Simulation summary

[HSE06 ΔSCF on r2SCAN+rVV10 geometries] amorphous HfO2 with 6.7 F per nm², N atom (bonded to 3 Si, and to Hf of the surface) of intact adsorbed trisilylamine, coverage 0.84 per nm² (remark: not checked against measurements; one small patch, and a learned potential made the glass; the surface is metastable, as it has a lower form): N 1s core-level shift with respect to N bound to 3 Si atoms in gaseous SiH3(NSi2H6) = 0.72 eV
[HSE06 ΔSCF on r2SCAN geometries] 4H-carborundum, (S_C + N_i) complex, 4H polytype, charge -1, on the C site with 4 Si at 1.88 to 1.90 Å, atom: N with 4 Si at 1.76 to 1.82 Å, part of the defect (remark: such values missed their lab check): N 1s core-level binding energy shift relative to substitutional N on the C site in charge state +1 = -5.03 eV
[PBEsol ΔSCF on r2SCAN+rVV10 geometries] adsorbate-free cubic-phase TaN(100) with structural distortion, N atom (in C2H6N; bonded to 2 C, and to Ta of the surface) of reacted Sn(NMe2)4 (split into C6H18N3Sn (on Ta) and C2H6N (on Ta)), surface coverage 0.65 nm⁻² (remark: not checked against measurements; the thin slab distorts; the surface is metastable, as it has a lower form; the slab is probably too thin, so it may be 0.4 eV off; other products may be lower): N 1s BE shift vs. N bonded to 2 C and Sn in Sn(NMe2)4(g) (WF of adsorbate-free surface added) = -1.72 eV
[HSE06 ΔSCF on r2SCAN geometries] cubic gallium monophosphide, (N_P + H_i) complex, charge -1, atom: N with 4 Ga at 1.99 to 2.09 Å, part of the defect (remark: such values missed their lab check; one k-point can split like atoms by about 0.3 eV): N 1s core-level binding energy shift relative to substitutional N on the P site in charge state 0 = -0.79 eV
[PBEsol ΔSCF on r2SCAN+rVV10 geometries] bare TiN(100), N atom (in H3N2; bonded to 2 H and N, and to Ti of the surface) of the adsorbed product of the step N2H4 → NHNH2* + H* (N2H4 dissociates at a bond to H), coverage 0.86 per nm² (remark: not checked against measurements; the program warned about the relaxation's electronic state; the product may have lower forms): vacuum-referenced N 1s binding-energy shift (work function of the adsorbate-free surface added) vs. gas-phase N2H4 (N bonded to 2 H and N) = -2.38 eV
[PBEsol ΔSCF on r2SCAN geometries] hexagonal gallium mononitride, Be_i center, charge +2, atom: N with 1 Be at 1.68 Å and 4 Ga at 2.03 to 2.10 Å, 1.7 Å from the defect (remark: such values missed their lab check): ΔBE(N 1s) vs. defect-free bulk = 1.33 eV
[PBEsol ΔSCF on r2SCAN+rVV10 geometries] clean (110) surface of tungsten, N atom (in C8H24N4Ta; bonded to 2 C and Ta) of reacted Ta(NMe2)5 (split into C8H24N4Ta (on W) and C2H6N (on W)), surface coverage 0.88 nm⁻² (remark: not checked against measurements; other products may be lower; the hole is probably overscreened in this small cell; a charge-transfer final state, so the main line may lie higher): core-level N 1s binding-energy shift (relative to N bonded to 2 C and Ta in gaseous Ta(NMe2)5, a mean over 5 such atoms, after adding the adsorbate-free surface's work function) = 0.10 eV
[PBEsol ΔSCF on r2SCAN+rVV10 geometries] bare NiSi(010), in the setting Pnma, whose b is the shortest axis, N atom (bonded to H, C and Si, and to Si of the surface) of intact adsorbed SiH2(NHtBu)2, coverage 0.44 per nm² (remark: not checked against measurements; the thin slab distorts; the surface is metastable, as it has a lower form): core-level N 1s binding-energy shift (relative to N bonded to H, C and Si in gaseous SiH2(NHtBu)2, after adding the adsorbate-free surface's work function) = 0.53 eV
[r2SCAN ΔSCF on r2SCAN+rVV10 geometries] (101) surface of α-cristobalite SiO2 bearing 2.4 trimethylsiloxy and 2.4 OH groups per square nanometer, N atom (in a molecule with no bond to the surface; bonded to 2 C; accepting an H bond from O) of intact adsorbed imidazole, surface coverage 0.61 nm⁻² (remark: not checked against measurements; one of several forms of this termination): core-level N 1s binding-energy shift (relative to N bonded to 2 C in gaseous imidazole) = -0.41 eV, initial-state part of the N 1s shift (relative to N bonded to 2 C in gaseous imidazole) = 0.67 eV, final-state (screening) part of the N 1s shift (relative to N bonded to 2 C in gaseous imidazole) = -1.08 eV
[HSE06 ΔSCF on r2SCAN+rVV10 geometries] bare a-InGaZnO4 surface, N atom (in C4H12HfN2; bonded to 2 C and Hf, and to Zn of the surface) of the adsorbed product of the step Hf(NMe2)3* → Hf(NMe2)2* + NMe2* (earlier: Hf(NMe2)4 dissociates at its bond to NMe2), surface coverage 0.86 nm⁻² (remark: not checked against measurements; one small patch, and a learned potential made the glass; the product may have lower forms): N 1s core-level shift with respect to N bound to 2 C and Hf in gas-phase Hf(NMe2)4 = 1.14 eV
[r2SCAN ΔSCF on HSE06 geometries] Si4O5N2-on-silicon system with (001) substrate orientation, N atom (bonded to 3 Si at 1.71 to 1.93 Å; 4.2 Å from the defect's centre; 4.1 Å into the amorphous Si4O5N2 from the other interface) at a Si dangling bond (backed by two N and one O) with added O (charge -1; 2.7 Å into the amorphous Si4O5N2 from the interface) in a stack (remark: atoms' shifts narrowly missed their lab check; one small model of the interface): N 1s core-electron binding energy shift (ΔCEBE), zeroed at the interior average of the amorphous Si4O5N2 film without the defect = -1.74 eV
[PBEsol ΔSCF on r2SCAN+rVV10 geometries] hydroxylated α-Al2O3(0001) termination with 15.3 μ-OH/nm², N atom (in C7H11NZr; bonded to 2 C and Zr; accepting an H bond from O) of the adsorbed product of the step O-H* + O-Zr(C5H5)(NMe2)2* → (O)2Zr(C5H5)(NMe2)* + HNMe2 (earlier: ZrCp(NMe2)3 binds at O-H and loses NMe2 as HNMe2), surface coverage 0.73 nm⁻² (remark: not checked against measurements; the product may have lower forms): shift in N 1s binding energy from N bonded to 2 C and Zr in gas-phase ZrCp(NMe2)3 (mean over 3 atoms) = -1.29 eV